Compound, Case, Method, Remark, IR intensity per cell with the field normal to the surface [km/mol]
Si(001)(2×1)-H, "band of the Ge-H stretch of GeH2 bonded to two Si (the lower in wavenumber of 2 such; one mode per cell) at the reacting site before the step H* + H* → H2(g) (with one atom from each of two neighbouring top atoms that aren't dimerised (SiH-H and GeH-H); each site atom also has an outer H), 2.4 nm² cell", PBEsol, not checked against measurements, 7.1
(101)-oriented alpha-cristobalite SiO2 with 4.9 Q3 Si-OH surface sites per nm², "band of the O-H stretch of hydrogen-bonded OH bonded to Si (the lower in wavenumber of 2 such; one mode per cell) at the reacting site before the step O-Hf(C5H5)(NMe2)2* → O-HfH(C5H5)(NMe2)* + MeN=CH2 (earlier: HfCp(NMe2)3 binds at O-H and loses NMe2 as HNMe2), 1.6 nm² cell", PBEsol, not checked against measurements, 830